Simulation summary

clean Cu(111) vs. amorphous HfO2 with 6.7 OH/nm², initial uptake of HfI4 after the inhibitor butanethiol (100 Pa; a layer with a one-molecule gap in each cell wherever it stays), precursor pressure of 10 Pa / transition-state theory on optB88-vdW//r2SCAN+rVV10 (no better than guessing on published processes) (remark: r2SCAN+rVV10 missed its lab check on sticking probabilities; first steps on ideal surfaces, not a film's selectivity; one patch of a glass that a learned potential made; the limits are for a further step that takes 1 s or no time; this approach missed its lab check on selectivity; uptake on Cu(111) is rough; uptake on HfO2 is rough) / lower estimate of log10 of the relative uptake rate, Cu(111) vs. HfO2, at T = 150 °C -19.6 / lower estimate of log10 of the relative uptake rate, Cu(111) vs. HfO2, at T = 250 °C -19.1 / upper limit of log10 of the uptake rate on Cu(111) over that on HfO2 at 150 °C -12.6 / upper limit of log10 of the uptake rate on Cu(111) over that on HfO2 at 250 °C -11.3